Computed values

We ran DFT (r2SCAN) on Pd3AuSb [C2/c] and found that its mean interband ε2 from 800 to 2500 nm is 35.
We ran DFT (r2SCAN) on LaRuSn [Pnma] and found that its mean interband ε2 from 800 to 2500 nm is 23.
We ran DFT (r2SCAN) on PrCuIn [P-62m] and found that its mean interband ε2 from 800 to 2500 nm is 34.
When YSc2RhGa3Ge2 [Amm2] is calculated with DFT (r2SCAN), the mean interband ε2 from 800 to 2500 nm is 17.
We ran DFT (r2SCAN) on Ca2Mg [I4/mmm] and found that its mean interband ε2 from 800 to 2500 nm is 19.
When YPt8Sb2 [C2/m] is calculated with DFT (r2SCAN), the mean interband ε2 from 800 to 2500 nm is 48.
We ran DFT (r2SCAN) on Y2RuSn2 [C2/m] and found that its mean interband ε2 from 800 to 2500 nm is 26.
When Ir3PdSi4 [Pm] is calculated with DFT (r2SCAN), the mean interband ε2 from 800 to 2500 nm is 8.4.
We ran DFT (r2SCAN) on PrRhIn5 [P4/mmm] and found that its mean interband ε2 from 800 to 2500 nm is 28.
We ran DFT (r2SCAN) on ZrMo2Al4 [I4/mmm] and found that its mean interband ε2 from 800 to 2500 nm is 43.
We ran DFT (r2SCAN) on Sr3Cu2Si4 [C2/m] and found that its mean interband ε2 from 800 to 2500 nm is 14.
When AuAsSe [P1] is calculated with DFT (r2SCAN), the mean interband ε2 from 800 to 2500 nm is 10.
When Ba2AgAu4Si3 [P-4m2] is calculated with DFT (r2SCAN), the mean interband ε2 from 800 to 2500 nm is 26.
We ran DFT (r2SCAN) on MgZrSb [P4/nmm] and found that its mean interband ε2 from 800 to 2500 nm is 3.0.
We ran DFT (r2SCAN) on La2PdPtSn4 [Amm2] and found that its mean interband ε2 from 800 to 2500 nm is 26.
We ran DFT (r2SCAN) on HfAgAuZn [F-43m] and found that its mean interband ε2 from 800 to 2500 nm is 28.